Compound  Symmetry  Case  Functional  Remark  Result
amorphous InGaZnO4  -  In atom (bonded to 6 O; 2.62 Å from the defect) at interstitial H (charge +1; as a hydroxyl; nearest metals In at 2.4 Å, In at 2.6 Å, Ga at 2.9 Å, In at 3.0 Å and Ga at 3.1 Å)  r2SCAN  such values missed their lab check, which had only other elements; a learned potential made the glass  QCC C_Q for In-115 -207 MHz; quadrupolar asymmetry parameter ηQ 0.89
reaction MoHCp(CO)* → MoH(CO)* + (Cp)* on Mo(110)  -  -  r²SCAN+rVV10//rev-vdW-DF2  this method puts whole depositions too far uphill  reaction energy for separately adsorbed reactants and products 0.27 eV
unsupported (110) nanosheet comprising 8 cationic layers of t-HfO2 (P42/nmc)  -  3.6 × 3.6 × 5.2 Å cell setting, bare surfaces, lateral lattice parameters relaxed, areas from the unrelaxed slab  one-shot HSE06 on r²SCAN+rVV10 orbitals and geometries  not checked against measurements  surface energy (mean of both faces) 1.65 J m⁻²; E − E(bulk monoclinic P21/c) 490.9 meV per cation; parent-crystal ΔE vs. bulk monoclinic (P21/c) 155.5 meV per cation
polar o-Hf0.5Zr0.5O2 with 9.38% of the cations replaced by Si  -  zero external stress, one Zr15Hf14Si3O64 SQS supercell, one domain, index 1 for the long axis and 3 for the polar axis, pointing along P relative to fluorite  LDA  not checked against measurements; uncertain, as one strain is very soft; functionals disagree widely  piezoelectric charge coefficient (d33) -3.4 pm/V
amorphous 10:1:1 indium-gallium-zinc oxide  -  O atom (bonded to 3 In and 1 Zn; 3.24 Å from the defect) at interstitial H (charge -1; as H on metal; nearest metals In at 1.8 Å, In at 2.1 Å, Ga at 2.9 Å, In at 3.6 Å and In at 3.7 Å)  HSE06 on r²SCAN geometries  such values missed their lab check; a learned potential made the glass; usually not the lowest form at this charge  ¹⁷O quadrupolar coupling constant C_Q 3.14 MHz
Si  -  (C_i–In_Si) defect complex, charge 0, spin 1/2, about Cs symmetry, nucleus: Si with 1 C at 1.81 Å and 3 Si at 2.33 to 2.39 Å, 1.81 Å from the atom with the most spin  r²SCAN on HSE06 geometries  sensitive to the k-mesh; rough, as it's sensitive to the k-mesh; the isotropic part lacks core polarization  isotropic hyperfine interaction with the ²⁹Si nucleus 25.6 MHz; ²⁹Si anisotropic hyperfine parameter b (with A∥ = a + 2b) 1.31 MHz
alpha-quartz SiO2  P3221  N on O's site, charge +1, spin 1, about C1 symmetry, nucleus: O with 2 Si at 1.59 to 1.63 Å, 2.57 Å from the atom with the most spin  HSE06  HSE06, which gave the structure, may spread the hole too far  isotropic hyperfine interaction with the oxygen-17 nucleus -10.5 MHz; ¹⁷O axial hyperfine parameter b with A∥ = a + 2b -3.96 MHz; ¹⁷O quadrupolar coupling constant CQ -4.98 MHz; electric field gradient asymmetry parameter 0.26; Voronoi spin population of the atom 0.049 electrons; site-projected net spin of s character (PAW sphere) 0.003 electrons
amorphous SiOCN with 11% H (modelled as Si40O40N18C10H14)  -  one HCl molecule, at one cell's bottleneck, in a ring of 8 Si, 1 C, 2 N and 5 O atoms, centred 2.19 Å from the nearest atom of the undisturbed glass, closest contact H to H 2.09 Å  r²SCAN+rVV10  the glass is a bond-switching model; for the intact gas, which may also react with the glass  length of the activated jump 4.9 Å; maximum displacement of any glass atom between the initial and final states of the hop 0.1 Å; single-hop migration barrier from the shallower site (coarser settings) 0.85 eV; energy barrier for that single jump from its lower-energy side at coarser settings 0.96 eV
the gas-phase reaction MgCpMe → MgCp + Me  -  -  PBE0-D3(BJ)  not checked against measurements  bond dissociation enthalpy, ΔH_298 258.6 kJ/mol; entropy change of the reaction at 298 K and 1 bar 144 J/(mol K)
(0001)-oriented α-Al2O3 with a hydroxylated surface (15.3 bridging OH sites/nm²)  -  band of the bend of OH bonded to two Al (the highest in wavenumber of 3 such; 8 modes per cell) at the reacting site before the step O-H* + HfI4 → O-HfI3* + HI, supercell cross-section 1.4 nm²  r²SCAN+rVV10  not checked against measurements  IIR per cell (E ⊥ surface) 67 km/mol
(CH3)3CN adsorbed on the silicon-terminated (112) face of tetragonal MoSi2 already covered with 7.3 nitrogen atoms per square nanometer  -  cell cross-section 1.24 nm^2  rev-vdW-DF2  the surface itself rearranges; an adsorbed state may be short-lived; the layer has a lower arrangement that the search missed; may include a further rebuilding of the surface  minimum bond length from adsorbed-species nitrogen to surface silicon 1.78 Å; r_max(C–C), adsorbate-internal bonds 1.54 Å; d(C–N) in the adsorbate 1.49 Å
Ruddlesden-Popper Sr4Ti3O10  -  (001) film clamped to the lattice of SrMoO3, space group Aea2, the ideal Ruddlesden-Popper cell's axes a ≤ b  PBEsol  the same calculation in PBEsol on the r2SCAN+rVV10 structure missed its lab check  high-frequency dielectric constant along a 5.44; electronic dielectric constant ε∞ along b 5.44; cc component of the high-frequency dielectric tensor ε∞ 5.45
isolated neutral Na–Zr atom pair  -  lowest electronic state found, relative to the separated-atom limit  scalar-relativistic r²SCAN  not checked against measurements; r2SCAN's free Zr atom has a configuration that isn't the lowest in CCSD(T)  interaction energy ΔE_int at 1.4 Å 18.47 eV; interaction energy ΔE_int at 1.5 Å 12.50 eV; interaction energy ΔE_int at 1.6 Å 8.521 eV; interaction energy ΔE_int at 1.8 Å 4.084 eV; interaction energy ΔE_int at 2 Å 1.977 eV; interaction energy ΔE_int at 2.2 Å 0.839 eV
AlN(10-10) (clean surface)  -  N atom (bonded to 2 H and C, and to Al of the surface; donating an H bond to N) of intact adsorbed aniline, θ = 1.08 nm⁻²  r²SCAN+rVV10  -  shortest N–H bond length 1.02 Å; largest bonded N–H distance 1.05 Å; nitrogen–carbon bond length 1.43 Å; d(N–Al_surf) 2.03 Å; r(H···N) as hydrogen-bond donor 1.97 Å; perpendicular height above the outermost heavy atom of the adsorbate-free substrate 1.8 Å
Ru(0001), with a quarter layer of O in hcp hollows (2×2)  -  surface Ru atom (bonded to H and 9 Ru; 1.2 Å below the adsorbate-free surface's top heavy atom) beside reacted HI (split into I (on Ru) and H (on Ru)), coverage 0.99 per nm²  r²SCAN+rVV10  other products may be lower  ruthenium–hydrogen bond length 1.86 Å; minimum Ru–Ru bond length 2.56 Å; largest bond length d(Ru–Ru) 2.73 Å
the gas-phase dissociation AlCl(NEt2) → Al(NEt2) + Cl  -  -  PBE0-D3(BJ)//ωB97X-D3(BJ)  not checked against measurements  bond dissociation energy (BDE) at 0 K 3.43 eV
bare copper(111) versus amorphous SiO2, OH coverage 4.1 nm⁻²  -  initial uptake of HfCl4 after the inhibitor trimethoxy(propyl)silane (100 Pa; a full layer wherever it stays), partial pressure of the precursor: 10 Pa  transition-state theory on optB88-vdW//r²SCAN+rVV10 (no better than guessing on published processes)  r2SCAN+rVV10 missed its lab check on sticking probabilities; first steps on ideal surfaces, not a film's selectivity; one patch of a glass that a learned potential made; the limits are for a further step that takes 1 s or no time; the slab has a lower form; this approach missed its lab check on selectivity  lower limit of log10 of the uptake-rate ratio Cu(111)/SiO2 at 150 °C -8.1; lower limit of log10 of the uptake-rate ratio Cu(111)/SiO2 at 250 °C -1.9; lower limit of log10 of the uptake-rate ratio Cu(111)/SiO2 at 350 °C -3.3; upper limit of log10 of the uptake rate on Cu(111) over that on SiO2 at 150 °C 0.0; upper limit of log10 of the uptake rate on Cu(111) over that on SiO2 at 250 °C 7.7; upper limit of log10 of the uptake rate on Cu(111) over that on SiO2 at 350 °C 7.3
the reaction IrO(Me-amd)* → Ir(Me-amd)* + O* on Ir(111)  -  Me-amd: N,N'-dimethylacetamidinate  harmonic transition-state theory on optB88-vdW//rev-vdW-DF2  the same calculation in rev-vdW-DF2 missed its lab check on barriers; the barrier may be far too high, as the path may not begin at the reactant's lowest pose  log10 of the forward rate constant in s⁻¹ at 200 °C 3.7; log10 of the forward rate constant in s⁻¹ at 300 °C 5.6; log10 of the forward rate constant in s⁻¹ at 400 °C 6.9; common logarithm of the rate constant of the back reaction in s⁻¹ per site, at 300 °C and unit coverages 6.3
cyclic surface species cyclo[CH(SiCl3)CHCHCHCH] on the mixed nickel/silicon-terminated NiSi(111) face  -  -  detailed balance with unit sticking on optB88-vdW//rev-vdW-DF2  the same calculation in rev-vdW-DF2 missed its lab check on binding energies  log10 of the rate constant for desorption in s⁻¹ at 200 °C -0.1; log10 of the rate constant for desorption in s⁻¹ at 300 °C 3.3; log10 of the rate constant for desorption in s⁻¹ at 400 °C 5.7
amorphous Si3N4 with 4.3×10¹⁴ cm⁻² NH2 and 4.3×10¹⁴ cm⁻² NH  -  reaction N-H* + MoO2Cl2 → N-MoO2Cl* + HCl at a full inhibitor layer of 1,2-ethanedithiol (bound by ethanedithiol + NH2* → C2H5S2* + NH3; 3.4 per nm²), lateral cell area 1.16 nm², under 10 Pa of gas  transition-state theory on rev-vdW-DF2//r²SCAN+rVV10  not checked against measurements; its edge-sharing tetrahedra may be unusually reactive; one patch of a glass that a learned potential made; the reference layer relaxed to a lower form; the slab has a lower form; with estimated vibrations  log10(k/s⁻¹) from the adsorbed state at 400 °C 3.4
amorphous 1:3:2 indium-gallium-zinc oxide  -  O atom (of a hydroxyl; neighbours Ga at 1.84 Å (which has 4 O), In at 2.17 Å (6 O); H at 0.997 Å; 1.0 Å from the defect) at interstitial H (charge +1; as a hydroxyl; nearest metals Zn at 2.4 Å, Ga at 2.4 Å, In at 2.7 Å, Zn at 3.1 Å and In at 3.1 Å)  LAK ΔSCF on r²SCAN geometries  a learned potential made the glass; without the cell's charged background, about 0.2 eV higher per unit of positive charge  O 1s XPS binding energy shift vs. the mean over O atoms in the defect-free film 1.30 eV
amorphous TiO2 with 4.1 OH/nm²  -  reaction Hf(MeCp)2Me2 → Hf(MeCp)2Me* + Me* (Hf(MeCp)2Me2 = dimethylbis(methylcyclopentadienyl)hafnium), simulation cell cross-section 1.46 nm²  r²SCAN+rVV10  this method missed its lab check on barriers; a lower path may exist; one patch of a glass that a learned potential made; the saddle may be that of another motion  activation barrier from the adsorbed state 0.72 eV; ΔETS (vs. separated reactants) -0.49 eV; max ΔE‡ from a minimum on the path 0.94 eV
amorphous Ga-Zn-O with Ga:Zn = 1:5  -  Zn atom (bonded to 4 O; 3.58 Å from the defect) at interstitial H (charge +1; as a hydroxyl; nearest metals Ga at 2.3 Å, Zn at 2.6 Å, Ga at 2.7 Å, Zn at 2.9 Å and Zn at 3.1 Å)  r2SCAN  such values missed their lab check; a learned potential made the glass  ⁶⁷Zn C_Q -15.9 MHz; quadrupolar asymmetry parameter ηQ 0.67
aqueous ligand substitution [VF5(H2O)]²⁻ + F⁻ → [VF6]³⁻ + H2O  -  -  ωB97M-V/SMD//B3LYP-D4 with no outer waters  this method missed its lab check; the method's mean absolute error on like measurements is 8.1 log units  log K for binding at 25 °C 6.2; standard Gibbs free energy of reaction at 25 °C -35.2 kJ/mol